a single Co adatom on Ru(0001) with Ni in a quarter of its top layer | r²SCAN+rVV10 (remark: the added element's arrangement is assumed) | shortest distance to an Ru atom at the transition state of the lowest-barrier hop: 2.34 Å | height above the topmost atom of the clean surface at the saddle point of the lowest-barrier hop: 1.84 Å | q<sub>Bader</sub>(TS), lowest-barrier hop: 0.22 e | abs(μ<sub>spin</sub>) on the adatom (Hirshfeld, easiest-hop saddle): 2.27 μB